When interstitial F in monoclinic HfO2 [P21/c] (charge -1, C1 symmetry) is calculated with r2SCAN, the d_min(F–Hf) at the defect is 2.135 Å and the total spin magnetic moment is 0 μB.